Simulation summary

TiMo2Al (space group F-43m), (110) slab, film thickness 4.4 Å | DFT (r2SCAN) | γ_surf: 2.3 J m-2
Ca3FeN3 (space group Cmcm), (001) surface, 5.0 Å film | hybrid DFT (HSE06) (remark: doubtful: it includes the strain energy of another functional's geometry) | γ_surf: 0.9 J m-2
HfGeO4 (space group P4/nbm), (100) surface, 10.2 Å film | SevenNet-0 (machine-learned potential) | γ_surf: 0.9 J m-2
Ti4IrCu (space group P4/mmm), (110) surface, 6.4 Å film | r2SCAN+SOC | γ_surf: 2.2 J m-2